| formula | symmetry | case | functional | result |
|---|---|---|---|---|
| BiPSc2 | P6_3/mmc, hexagonal | Sb replacing Bi, 1 in 8 | OFR2 | DOS within ~0.4 eV of EF 0.434 states/eV per atom |
| WRh8 | - | (110) film, about 11 Å thick ({100} on the underlying cubic axes), with Co for the outermost Rh | PBEsol | calculated Eg 0.00 eV |